formula  space group  case  theory  remark  result
In2 La3 Zn1  P4/mmm  -  MS-B86bl  doubtful: it includes the strain energy of another functional's geometry  formation energy from the elements -0.49 eV per atom
Ir1 Na1 S2  P-3m1  (10-10) surface plane, 15.7 Å film  DFT (LDA)  -  conduction band minimum below the vacuum level 4.56 eV
Ge2 Ni1 Zr1  P4/nmm  Hf-for-Zr substitution, 1 in 8  r²SCAN+SOC  -  density of states N(E) averaged over approximately EF ± 0.4 eV 0.617 states/eV per atom
Au1 Ca1 In1 Mg1  C2/m  (110) surface plane, 8.2 Å film  DFT-PBEsol  -  electron work function 3.82 eV
KNa2P  -  (110) film, about 8 Å thick (on the ordered crystal's own axes)  hybrid DFT (HSE06)  -  calculated band-gap energy 0.62 eV
Au1 Fe1 O6 Sr2  R-3  (11-20) surface plane, 11.2 Å film  DFT (r2SCAN)  not the ground state  density of states N(E) averaged over approximately EF ± 0.2 eV 0.252 states/eV per atom; DOS spin polarization near EF 34.67 %; maximum site-projected spin moment 3.127 Bohr magnetons
B6 Sc1 V2  P6/mmm  neutral vacancy on the vanadium sublattice, 27-atom cell  DFT-PBEsol  -  density of states N(E) averaged over approximately EF ± 0.4 eV 0.231 states/eV per atom
Au1 Ge1 La1 Sr1  F-43m  Sb-for-Ge substitution, 1 in 8  PET-MAD-S 1.6 (machine-learned potential)  -  substitution energy E_sub -0.93 eV
SrBeSbH  P3m1  (11-20) surface, 8.4 Å film  hybrid DFT (HSE06)  -  calculated band-gap energy 1.83 eV
BaRh2Sb  R-3m  (11-20) surface, 4.5 Å film  hybrid DFT (HSE06)  -  electron work function 3.54 eV
Ir1 Ru5  P-62m  -  DFT-PBEsol  -  density of states N(E) averaged over approximately EF ± 0.4 eV 0.808 states/eV per atom
LiCl  -  (110) film, about 12 Å thick, with Cu for the outermost Li  N12-SX  -  calculated band-gap energy 4.29 eV
F8 Fe2 Hf1  I-42m  -  DFT (r2SCAN)  -  average electron effective mass 2.99 m_e
C3 Si2 Ti1  Imm2  Al-for-Si substitution, 1 in 10  DFT (r2SCAN)  -  unit cell dimension a 3.147 Å; lattice constant b 9.607 Å; cell parameter along the c axis 4.513 Å; mean distance between the dopant and its 4 nearest neighbours 2.015 Å; lattice volume change on a per-atom basis 1.089 %
Mo1 Os1 Te4 W1  P-1  -  r²SCAN+rVV10  doubtful: it includes the strain energy of another functional's geometry  mixing energy relative to Mo2OsTe4 and W2OsTe4 in the P-1 structure -2.559 meV atom⁻¹
Pb5 Se3 Sn1 Te3  Cm  neutral vacancy on the Se sublattice (site 1 of 3), 36-atom cell  r²SCAN+rVV10  -  calculated widest DOS gap near the Fermi level EF 0.303 eV; calculated highest occupied to lowest unoccupied eigenvalue gap 0.303 eV